First-principles data

formula & space group & case & functional & remark & result \\
\hline
tetragonal CaCuFS & P4/nmm & Mn atom occupying a Cu lattice site, growth conditions giving the lowest defect formation energy & r2SCAN with HSE06 band edges & - & formation energy with Fermi level at valence band top (charge +1) -0.10 eV \\
orthorhombic AuMn$_2$Rh & Pmmm & - & r2SCAN with spin–orbit coupling & - & orbital moments (spins along c, Mn) 0.006 μB; orbital moments (spins along b, Mn) 0.011 μB \\
orthorhombic Cu$_3$S$_2$Se$_2$Ta & Cmm2 & - & GW (G0W0@r2SCAN) & - & theoretical least direct gap 3.26 eV; theoretical band gap with spin-orbit coupling 2.78 eV; theoretical least direct gap with spin-orbit coupling 3.24 eV \\
rhombohedral Au$_3$Br$_3$ORb$_8$ & R-3m & 197Au Mössbauer parameters & r2SCAN+rVV10 & - & quadrupole splitting (Au) -0.33 mm/s; field gradient Vzz (Au) -2.74 ×10²¹ V/m²; field gradient's asymmetry (Au) 0.92 \\
rhombohedral GaMn$_2$Pd$_4$Sn & R-3m & - & r2SCAN with spin–orbit coupling & - & orbital moments (spins along c, Mn) 0.014 μB; orbital moments (spins along a, Mn) 0.015 μB \\
tetragonal FeP$_2$RhSr & I-4m2 & - & r2SCAN with spin–orbit coupling & - & magnetic anisotropy constant 0.21 MJ/m³; magnetic anisotropy energy 0.12 meV per magnetic atom \\
hexagonal Ga$_3$Ir$_2$V$_3$ & P-62m & - & DFT-r2SCAN & - & field gradient Vzz (Ir) -11.3 ×10²¹ V/m²; field gradient's asymmetry (Ir) 0.00 \\
monoclinic O$_4$SnTi & Cm & Ti self-interstitial, growth conditions giving the lowest defect formation energy & r2SCAN with HSE06 band edges & further charges may be stable & formation energy with Fermi level in mid gap -1.29 eV \\
Pt2Cu3Au2 & C2/m & - & DFT-r2SCAN & - & field gradient Vzz (Pt) -4.76 ×10²¹ V/m²; field gradient's asymmetry (Pt) 0.19; field gradient Vzz (Au) 8.17 ×10²¹ V/m²; field gradient's asymmetry (Au) 0.61; quadrupole coupling size (Au) 108 MHz; highest NQR line (Au) 57.3 MHz \\
orthorhombic BiLiSr & Pnma & - & HSE06 with spin–orbit coupling & - & undoped conductivity over relaxation time (300 K) 9.3e-05 ×10¹⁸ per Ω m s; undoped conductivity over relaxation time (600 K) 0.033 ×10¹⁸ per Ω m s; undoped conductivity over relaxation time (900 K) 0.32 ×10¹⁸ per Ω m s \\
monoclinic Au$_2$La$_2$Y$_3$ & C2/m & - & DFT-r2SCAN & - & quadrupole coupling size (Au) 323 MHz; highest NQR line (Au) 169 MHz \\
K2TlNi3F12 & R-3m & - & r2SCAN+U & - & field gradient Vzz (Tl) 27.2 ×10²¹ V/m² \\
amorphous Ti$_{0.9}$B$_{0.1}$O$_{1.19}$N$_{0.51}$ deposited on GaN & - & - & r2SCAN with hybrid band edges & a learned potential made the glass; this method failed a lab check: barrier for electrons & electron barrier 0.291 eV \\
polar orthorhombic hafnium(IV) oxide & Pca2$_1$ & W atom occupying a Hf lattice site, growth conditions giving the lowest defect formation energy & r2SCAN with HSE06 band edges & further charges may be stable & formation energy with Fermi level at valence band top (charge +2) -5.32 eV; formation energy with Fermi level at valence band top (charge +1) -2.21 eV; formation energy with Fermi level at valence band top (charge 0) 1.26 eV; formation energy with Fermi level at valence band top (charge -1) 6.07 eV; formation energy with Fermi level at valence band top (charge -2) 11.09 eV; formation energy with Fermi level at valence band top (charge -3) 16.09 eV \\
monoclinic MnTi$_4$V & C2/m & - & r2SCAN with spin–orbit coupling & - & magnetic anisotropy constant 0.0088 MJ/m³; magnetic anisotropy energy 0.0026 meV per magnetic atom; magnetic anisotropy field 0.11 T; magnetic hardness parameter 0.50; bound on the energy product 9 kJ/m³ \\
C12H8AgN3O5 & P-1 & - & r2SCAN+rVV10 shifted to the HSE06 gap & - & refractive index at 589 nm 2.06 \\
monoclinic FeRb$_3$Se$_4$ & C2 & - & r2SCAN+rVV10 & - & electron density of states mass 2.9 m_e; effective density of conduction states at 300 K 1.3e+20 per cm³; distance to the next conduction band of its spin 0.04 eV; hole mass 3.1 m_e; hole density of states mass 3.9 m_e; effective density of valence states at 300 K 1.9e+20 per cm³ \\
trigonal Bi$_2$Ca$_4$O$_9$ & P-3c1 & p-type carriers & r2SCAN with spin–orbit coupling & - & Seebeck coefficient at 300 K (doping 1e+21 per cm³) 135 μV/K \\
Pb2UCl8 & C2/m & - & r2SCAN+rVV10 & - & electron density of states mass 10 m_e; effective density of conduction states at 300 K 8.1e+20 per cm³; distance to the next conduction band of its spin 0.00 eV; distance to the conduction bottom of the other spin 0.73 eV; hole mass 42 m_e; hole density of states mass 11 m_e \\
Ca$_3$Ga$_2$O$_{12}$Si$_3$ garnet & - & absolute temperature 300 K & DFT-r2SCAN & - & median free path (heat carriers) 59 nm; median speed (heat carriers) 4.5 km/s; median lifetime (heat carriers) 13 ps \\
triclinic Br$_8$Cu$_3$Rb$_2$ & P-1 & - & r2SCAN+rVV10 & - & magnetic moment 0.00 μB/atom \\
α-anhydrous cadmium sulfate & Pmn2$_1$ & absolute temperature 300 K & DFT-r2SCAN & - & lattice thermal conductivity within one 100 nm grain (a) 1.5 W/(m K); lattice thermal conductivity within one 100 nm grain (b) 1.4 W/(m K); lattice thermal conductivity within one 100 nm grain (c) 1.3 W/(m K) \\
LiYbO2 & I41/amd & - & r2SCAN and PBEsol+U & - & strongest infrared line 471 cm-1; strongest infrared line's intensity 1238 km/mol; total infrared intensity 3014 km/mol; highest polar longitudinal frequency 668 cm-1 \\
monoclinic Al$_8$Ir$_2$Si & C2/m & 193Ir Mössbauer parameters & DFT-r2SCAN & - & quadrupole splitting (Ir) -1.23 mm/s; field gradient Vzz (Ir) -7.52 ×10²¹ V/m²; field gradient's asymmetry (Ir) 0.59 \\